crystal & symmetry & functional & result \\
\hline
MgSeO4 & Pnma & hybrid DFT (HSE06) & calculated lowest direct bandgap 5.72 eV; calculated E$_{gap}$ with SO coupling 5.63 eV \\
Li$_{3}$CdSi & No. 63 & DFT (r2SCAN) & mean imaginary part of the interband dielectric function from 800 to 2500 nm 12 \\
Y$_{2}$Ir$_{3}$PtAl$_{4}$ & No. 115 & DFT (r2SCAN) & interband ε$_{2}$ at 3 eV 13; interband ε$_{2}$ at 5 eV 6.5 \\
Ba2PtP3 & P21/c & r2SCAN+rVV10 & average Bader volume of Ba 26.1 Å³; average Bader volume of Pt 25.8 Å³; average Bader volume of P 23.8 Å³ \\
Hf6IrBi2 & P-62m & DFT (r2SCAN) & plasma energy 3.48 eV; rms electron group velocity at E$_{F}$ 4.50 ×10⁵ m/s; ρλ 18.5 ×10⁻¹⁶ Ω m²; min. plasma freq. 1.88 eV; maximum plasma frequency 5.40 eV; resistivity × MFP along the best axis 7.77 ×10⁻¹⁶ Ω m² \\
Pd$_{9}$In$_{2}$Ga & No. 123 & DFT (r2SCAN) & NN Pd–Ga separation 2.72 angstrom; minimum Pd–Pd interatomic distance 2.72 angstrom; NN Pd–In separation 2.82 angstrom \\
TaFeRuIr & No. 47 & DFT (r2SCAN) & interband ε$_{2}$ at 3 eV 29; interband ε$_{2}$ at 5 eV 12 \\
Tb2O2S & P-3m1 & DFT (r2SCAN) & V$_{zz}$ at the O nucleus -1.54 ×10²¹ V/m²; EFG asymmetry (O) 0.00; magnitude of the O quadrupole coupling constant 0.956 MHz; highest pure quadrupole resonance frequency of oxygen 0.287 MHz; V$_{zz}$ at the S nucleus 1.54 ×10²¹ V/m²; EFG asymmetry (S) 0.00 \\
ZrAu$_{2}$Zn$_{8}$ & No. 71 & DFT (r2SCAN) & width of the energy range where the principal components of Re ε differ in sign 0.00 eV; mean imaginary part of the interband dielectric function from 800 to 2500 nm 45 \\
Ce1 Ge1 Na2 Se4 & P2/m & r2SCAN+rVV10 & electron effective mass along [010] 7.5 mₑ \\
La$_{2}$Ni$_{3}$Al$_{5}$ & No. 72 & DFT (r2SCAN) & average Bader volume of La 21.8 Å³; average Bader volume of Ni 23.1 Å³; average Bader volume of Al 13.7 Å³ \\
ZrTi$_{2}$Al & No. 123 & DFT (r2SCAN) & magnetization M 0.00 μB per atom \\
Li$_{4}$Pa$_{3}$HfSe$_{8}$ & No. 166 & DFT (r2SCAN) & V$_{zz}$ at the Hf nucleus -2.89 ×10²¹ V/m²; EFG asymmetry (Hf) 0.00; magnitude of the Hf quadrupole coupling constant 235 MHz; highest pure quadrupole resonance frequency of hafnium 50.4 MHz \\
ZnGa$_{3}$Al$_{3}$ & No. 176 & DFT (r2SCAN) & V/N 16.6 Å³/atom \\
Cs$_{3}$BiPa$_{2}$O$_{9}$ & No. 164 & DFT (r2SCAN) & NN Bi–O separation 2.17 angstrom; NN Pa–O separation 2.19 angstrom; NN Cs–O separation 3.09 angstrom \\
VPdAu & No. 107 & DFT (r2SCAN) & optical absorption per unit volume of a small spherical particle in water between 400 and 700 nm 12 μm²/μm³; optical absorption per unit volume of a small spherical particle in water between 700 and 1350 nm 4.3 μm²/μm³ \\